Simulation summary

| Crystal | Space group | Method | Formation energy from the elements [eV/atom] |
|---|---|---|---|
| C7H7AgO3S | P2_1/c, monoclinic | r2SCAN+rVV10 | -0.30 |
| SrYAg10 | Pmmm, orthorhombic | r2SCAN | -0.14 |
| Sc4NiCu2Ga | R-3m, rhombohedral | r2SCAN | -0.43 |
| Nb2Cr3Si | P63/mmc | r2SCAN | -0.23 |
| CsNiCr2O8 | P-1, triclinic | r2SCAN+U | -1.61 |
| Ba2CuZn2P3 | P6_3/mmc, hexagonal | r2SCAN | -0.83 |
| FrMgFeF6 | Imma | r2SCAN+U | -3.19 |
| K5SbO5 | C2 | r2SCAN | -1.57 |